We ran DFT-PBEsol on a neutral Ag vacancy in YAgS₂ in Pnma, no. 62 (32-atom supercell) and found that its mean outward shift of the defect site's first shell of neighbours is -0.076 Å and its largest shift of a host atom is 0.195 Å.
When neutral In on the Al site in In₂AlPAs₂ in P3̄m1, no. 164 (24-atom supercell) is calculated with DFT-r2SCAN, the mean outward shift of the defect site's first shell of neighbours is 0.118 Å and the largest shift of a host atom is 0.118 Å.